Simulation summary

the NpIrP (101) surface (I41md) was studied in RPBE, where its CH3 adsorption energy using the revised PBE functional of Hammer, Hansen and Nørskov equals 0.49 eV.
the ErNi2P2 (103) surface (I4/mmm) was studied in RPBE, where its CH3 adsorption energy using the revised PBE functional of Hammer, Hansen and Nørskov equals 1.02 eV, its RPBE-calculated carbon adsorption energy ΔE_C* equals 3.19 eV and its ΔE_C* − ΔE_CH3* from RPBE equals 2.16 eV.
Within RPBE, the (10-10) surface of RhPtSb2 (P-3m1) is found to have a CH3 adsorption energy using the revised PBE functional of Hammer, Hansen and Nørskov of 1.07 eV.
Within RPBE, the (001) surface of NiAsP (Pbca) is found to have a CH3 adsorption energy using the revised PBE functional of Hammer, Hansen and Nørskov of 0.82 eV, a RPBE-calculated carbon adsorption energy ΔE_C* of 3.05 eV and a ΔE_C* − ΔE_CH3* from RPBE of 2.23 eV.